First-principles data

N$_{4}$TiZr$_{3}$ (space group R$\bar{3}$m) / LAK / density of states within about 0.2 eV of the Fermi level 0.320 states/eV per atom
GePb (space group F$\bar{4}$3m) / optB88-vdW / density of states within about 0.2 eV of the Fermi level 0.177 states/eV per atom / mean Fermi velocity 8.144 10⁵ m/s
TaNbW2Mo2 (space group Amm2), -2% uniaxial strain along [010] / PBEsol / density of states within about 0.2 eV of the Fermi level 0.472 states/eV per atom / energy relative to the unstrained cell 6.218 meV/atom / uniaxial stress, positive in tension -5.975 GPa
C15 NaPt$_{2}$ (space group Fd$\bar{3}$m) / vdW-DF-cx (remark: doubtful) / density of states within about 0.2 eV of the Fermi level 0.395 states/eV per atom
CdPb$_{2}$ (space group I4/mmm) / PBEsol (remark: doubtful) / density of states within about 0.2 eV of the Fermi level 0.376 states/eV per atom
Ni$_{2}$P (space group Fm$\bar{3}$m) / PW91 / density of states within about 0.2 eV of the Fermi level 0.796 states/eV per atom / mean Fermi velocity 4.610 10⁵ m/s
AgRe$_{2}$Zn (space group P4/mmm) / r2SCAN / density of states within about 0.2 eV of the Fermi level 0.717 states/eV per atom / mean Fermi velocity 5.481 10⁵ m/s
GeN$_{2}$Zn (space group P$\bar{6}$m2) / LDA (remark: doubtful) / density of states within about 0.2 eV of the Fermi level 0.311 states/eV per atom
CrN$_{2}$Nb$_{2}$W (space group P4mm) / PBE / density of states within about 0.2 eV of the Fermi level 0.327 states/eV per atom
α-OSn, (001)-plane biaxial strain: -2.25% / rev-vdW-DF2 / density of states within about 0.2 eV of the Fermi level 0.056 states/eV per atom
S$_{4}$TaW (space group P$\bar{6}$m2), (0001)-plane biaxial strain: +2%, cell clamped out of plane / LDA / density of states within about 0.2 eV of the Fermi level 0.401 states/eV per atom
GeSSeZn (space group Pmm2) / WC / density of states within about 0.2 eV of the Fermi level 0.090 states/eV per atom
N$_{5}$Ta$_{2}$W$_{3}$ (space group P$\bar{6}$m2), fixed V$_{2}$W$_{3}$N$_{5}$ cell / LDA / density of states within about 0.2 eV of the Fermi level 0.315 states/eV per atom
AsClCoMn (space group P3m1), at p = 4 GPa / PBEsol / density of states within about 0.2 eV of the Fermi level 0.674 states/eV per atom / mean Fermi velocity 2.339 10⁵ m/s / spin polarisation near the Fermi level -20.63 % / largest spin moment on one atom 2.723 μB
bcc Ti, at p = 2 GPa / r2SCAN / density of states within about 0.2 eV of the Fermi level 2.166 states/eV per atom / mean Fermi velocity 3.073 10⁵ m/s / elastic constant C11 94.61 GPa / elastic constant C12 129.7 GPa / elastic constant C44 42.91 GPa
NbRe (space group Cmmm) / PBEsol / density of states within about 0.2 eV of the Fermi level 0.583 states/eV per atom / mean Fermi velocity 6.908 10⁵ m/s
Li2ScTaS4 (space group P2/m), -3% uniaxial strain along [010] / PBE / density of states within about 0.2 eV of the Fermi level 0.324 states/eV per atom / energy relative to the unstrained cell 6.819 meV/atom / uniaxial stress, positive in tension -4.341 GPa
AlCoNb$_{2}$S$_{2}$ (space group Pm), -0.5% [100] uniaxial strain / LDA / density of states within about 0.2 eV of the Fermi level 0.386 states/eV per atom
L12 MnNi$_{3}$ (space group Pm$\bar{3}$m) / LDA / density of states within about 0.2 eV of the Fermi level 1.310 states/eV per atom / spin polarisation near the Fermi level 22.84 % / largest spin moment on one atom 2.776 μB; vs experiment: ordered moment = 3.18 μB (for Mn, ordered alloy, average Mn moment)
NbS$_{5}$Ta (space group Amm2), at p = 3 GPa / PW91 / density of states within about 0.2 eV of the Fermi level 0.564 states/eV per atom
NbReSe$_{4}$ (space group P$\bar{6}$m2) / LDA / density of states within about 0.2 eV of the Fermi level 0.783 states/eV per atom
N$_{2}$NbZr (space group P$\bar{6}$m2), +4.5% [11$\bar{2}$0] uniaxial strain / PBE / density of states within about 0.2 eV of the Fermi level 0.444 states/eV per atom / mean Fermi velocity 4.126 10⁵ m/s / energy relative to the unstrained cell 28.39 meV/atom / uniaxial stress, positive in tension 17.21 GPa
PtCo3SiGe3 (space group Pm) / PBEsol / density of states within about 0.2 eV of the Fermi level 0.403 states/eV per atom
hcp Fe (space group P63/mmc) / PBEsol / density of states within about 0.2 eV of the Fermi level 1.189 states/eV per atom